First-principles data

Task: estimate the PBEsol result for Na$_{2}$MgZnAs$_{2}$ (P$\bar{4}$m2, #115) (under biaxial strain of -1% in the (001) plane) (remark: without LO-TO splitting).
Answer: maximum zone-center phonon frequency (no LO-TO splitting) 310 cm-1